{"compound": "WTi2Al3", "space_group": "Amm2, No. 38", "system": "-2.4% uniaxial deformation along [001]", "method": "r²SCAN", "density of states within about 0.2 eV of the Fermi level [states/eV per atom]": 0.638, "energy relative to the unstrained cell [meV/atom]": 3.219, "uniaxial stress, positive in tension [GPa]": -2.509}
{"compound": "Pt8Sn", "space_group": "I4/mmm, No. 139", "system": "+1.6% equibiaxial strain in (110)", "method": "GFN1-xTB (tight binding)", "volume [Å³/atom]": 16.7}
{"compound": "Ca2Au2Ga3Al", "space_group": "Cm", "method": "PBEsol", "volume [Å³/atom]": 19.4}
{"compound": "TaV3Au8", "space_group": "Immm, No. 71", "method": "r²SCAN", "magnetic moment [μB/atom]": 0.47}
{"compound": "C3H3IO2", "space_group": "Cmce", "system": "at 2 GPa", "method": "r2SCAN+D3(BJ)", "electron effective mass [m_e]": 1.75}
{"compound": "Zn4SeTe2S", "space_group": "Cm", "system": "+1.6% uniaxial strain along [001]", "method": "DSH", "calculated smallest direct gap [eV]": 2.054}
{"compound": "Ni5Si", "space_group": "Cmmm, No. 65", "system": "+1.6% equibiaxial strain in (001)", "method": "r²SCAN", "magnetic moment [μB/atom]": 0.29}
{"compound": "PbSr2RhO5", "space_group": "Immm", "method": "r²SCAN", "formation energy [eV/atom]": -1.93}
{"compound": "CoPtPb8", "space_group": "C222", "method": "PET-OMat-S (machine-learned potential)", "volume [Å³/atom]": 27.8}
{"compound": "Rh2Pd3Pt3", "space_group": "C222", "method": "HSE06", "density of states within about 0.2 eV of the Fermi level [states/eV per atom]": 1.098}
{"compound": "Cu2CdGeTe4", "space_group": "I-4, No. 82", "method": "vdW-DF2", "formation energy [eV/atom]": -0.20}
{"compound": "CoCr2SnO6", "space_group": "R3", "method": "r²SCAN", "largest spin moment on one atom [μB]": 2.900}
{"compound": "RuCo3GeSi3", "space_group": "R3, No. 146", "system": "-2% equibiaxial strain in (0001)", "method": "AM05", "remark": "doubtful: the smearing may have much effect on the result", "largest spin moment on one atom [μB]": 0.000}
{"compound": "FeTi2BiO6", "space_group": "I4mm, No. 107", "system": "at the lattice parameters of ScTi2BiO6", "method": "PBEsol", "density of states within about 0.2 eV of the Fermi level [states/eV per atom]": 0.579, "spin polarisation near the Fermi level [%]": -38.62, "largest spin moment on one atom [μB]": 3.380}
{"compound": "LaNi5 (lanthanum pentanickel)", "space_group": "P6/mmm, No. 191", "system": "at the lattice parameters of PuNi5", "method": "LDA", "density of states within about 0.2 eV of the Fermi level [states/eV per atom]": 1.148, "largest spin moment on one atom [μB]": 0.000}
{"compound": "PtAu5", "space_group": "C2/m, No. 12", "method": "EAM (force field)", "volume [Å³/atom]": 16.6}
{"compound": "Al9In3N2", "space_group": "P-3m1", "method": "PBEsol+SOC", "density of states within about 0.4 eV of the Fermi level [states/eV per atom]": 0.349}
{"compound": "Fe4Co2PtNi3", "space_group": "Amm2, No. 38", "system": "at 6 gigapascals", "method": "PBEsol", "volume [Å³/atom]": 10.9}
{"compound": "SbS", "space_group": "P-3m1, No. 164", "system": "at the lattice parameters of BiS", "method": "MS2", "calculated band gap [eV]": 0.00}
{"compound": "AgTmS2", "space_group": "R-3m", "system": "on the lattice of KTmS2", "method": "HSE06", "remark": "doubtful: the cells may be in different spin or electronic states, so their differences needn't come from the stated change", "calculated band gap [eV]": 0.00}
{"compound": "MgAg2SnS4", "space_group": "P-42m, No. 111", "method": "HSE06", "remark": "doubtful: it includes the strain energy of another functional's geometry", "formation energy [eV/atom]": -0.63}
{"compound": "BaV2SnO6", "space_group": "P4/mmm", "method": "LDA+SOC", "density of states within about 0.2 eV of the Fermi level [states/eV per atom]": 0.374, "largest spin moment on one atom [μB]": 0.192, "largest orbital moment on one atom, in size [μB]": 0.006}
{"compound": "Ti4MnAu3", "space_group": "P4/mmm, No. 123", "system": "at the lattice parameters of Ti4MnCu3", "method": "r2SCAN+rVV10", "magnetic moment [μB/atom]": 0.30}
{"compound": "RuCo2Ni2Al5", "space_group": "R3m", "method": "HSE06", "magnetic moment [μB/atom]": 0.24}